{"compound": "fcc-Ir(111)/S/fcc-Ir(111) with an interfacial S areal density of 12.1 nm⁻²", "system": "aligned leads with parallel close-packed rows, layers given bottom to top", "method": "GGA-PBEsol", "remark": "the same calculation in r2SCAN missed its lab check; an idealized interface", "work of separation (at the weakest cut) [J/m²]": 0.30}
{"compound": "bcc Mo(110)/Mo(110) interface with 12.5 × 10¹⁴ S atoms/cm² between the two sides", "system": "bottom layer named first, in-plane close-packed directions parallel", "method": "RPBE", "remark": "the same calculation in r2SCAN missed its lab check; an idealized interface; a small or negative work is unsure", "work of separation (at the weakest cut) [J/m²]": 0.11}